Computed values

When a neutral vacant Ni site (VNi) in ScRuNiSi2 (No. 119) (25-atom cell, chemical potentials of the pure elements) is calculated with OFR2 (remark: doubtful: it includes the strain energy of another functional's geometry), the E_f is 2.35 eV.
When a neutral Pd-on-Ge antisite in La2Pd5Ge2 (P4/mmm) (36-atom cell, from the pure elements) is calculated with r²SCAN+SOC (remark: doubtful: it includes the strain energy of another functional's geometry), the E_f is 0.26 eV.
We ran WC on a neutral Y-on-In antisite (site 1 of 4) in MgY2In9 (P4/mmm) (24-atom cell, from the pure elements) (remark: doubtful: it includes the strain energy of another functional's geometry) and found that its E_f is -0.84 eV.
We ran PBEsol on a neutral Pt vacancy in Pt2CuGa3 (R-3c) (24-atom cell, from the pure elements) and found that its E_f is 2.29 eV.
When a neutral H interstitial defect (H_i) in SrPb2SnTe4 (No. 123) (32-atom cell, chemical potentials of the pure elements) is calculated with LAK (remark: doubtful: it includes the strain energy of another functional's geometry), the E_f is 1.12 eV.
We ran AM05 on a neutral H interstitial defect (H_i) in Sc3SiS2 (No. 71) (30-atom cell, chemical potentials of the pure elements) (remark: doubtful: it includes the strain energy of another functional's geometry) and found that its E_f is 0.32 eV.
We ran r²SCAN+D3(BJ) on a neutral Li interstitial defect (Li_i) in YSc5InN7 (No. 8) (28-atom cell, chemical potentials of the pure elements) and found that its E_f is 2.32 eV.
We ran r2SCAN on a neutral Pd-on-Ga antisite in ScPd2AgGa2 (P-3m1) (36-atom cell, from the pure elements) and found that its E_f is 0.21 eV.